Simulation summary

Calculations on rhombohedral Al$_{6}$CuZnBa$_{2}$ (R$\bar{3}$m) with HSE06 yield a density of states within about 0.2 eV of the Fermi level of 0.439 states/eV per atom.
Calculations on monoclinic Sn$_{6}$AsP$_{5}$ (Cm) with rVV10 yield a shear modulus (Hill average) of 21.10 GPa, a Young's modulus (Hill average) of 52.50 GPa, a highest zone-centre vibration of the computed cell of 291.0 cm⁻¹, an energy of mixing from SnP and SnAs in the C2/m structure of 1.975 meV/atom and a Poisson's ratio (Hill average) of 0.244.
With r2SCAN+D3(BJ), we obtain for rhombohedral InAg$_{5}$ (R32) a density of states within about 0.2 eV of the Fermi level of 0.265 states/eV per atom.
With PBEsol, we obtain for hexagonal AlAuNb (P6$_{3}$/mmc) a volume of 16.4 Å³ per atom.
With EAM (force field), we obtain for tetragonal Al$_{2}$Mo$_{3}$W$_{3}$ (P$\bar{4}$m2) (remark: doubtful: it relaxed to a cell whose proportions differ from the given one's by over 8%) an elastic constant C44 of 89.91 GPa, a Poisson's ratio (Hill average) of 0.320, a longitudinal speed of sound in a polycrystal of 5.435 km/s, a transverse speed of sound in a polycrystal of 2.795 km/s and an elastic Debye temperature of 368.3 K.
Calculations on trigonal Al$_{2}$InN$_{3}$ (P3m1) (uniaxial strain ε = +3% along [0001]) with PBEsol yield a volume of 12.3 Å³ per atom.
Calculations on orthorhombic WRuCN (Pmn2$_{1}$) with PET-OMAD-S (machine-learned potential) (remark: doubtful: the cell is unstable against strain in DFT) yield a bulk modulus of 304 GPa.
With PBEsol, we obtain for trigonal GdLi$_{3}$As$_{2}$ (P$\bar{3}$m1) a largest spin moment on one atom of 6.963 μB.
Calculations on tetragonal AlPd$_{3}$ (I4/mmm) with PET-OMAD-S (machine-learned potential) yield a shear modulus (Hill average) of 45.16 GPa, a Young's modulus (Hill average) of 124.8 GPa, an elastic constant C11 of 199.2 GPa, an elastic constant C12 of 159.3 GPa, an elastic constant C13 of 165.8 GPa and an elastic constant C33 of 214.5 GPa.
With r2SCAN+D3(BJ), we obtain for trigonal W$_{3}$NbS$_{2}$Se$_{6}$ (P3m1) a density of 8.107 g/cm³, a mean distance to the nearest neighbour of 2.505 Å, a lattice constant a of 3.300 Å, a lattice constant c of 25.67 Å and a mean distance from the W site to its 6 nearest neighbours of 2.497 Å.
With PBEsol, we obtain for triclinic In$_{2}$HgZnF$_{10}$ (P$\bar{1}$) a mean electronic relative permittivity of 2.663 and a long-wavelength refractive index (mean over directions) of 1.632.
Calculations on ZnIn2GeO6 (P-3m1) (on the lattice of ZnGa2GeO6) with HSE06+D3(BJ) yield a calculated smallest direct gap of 1.313 eV.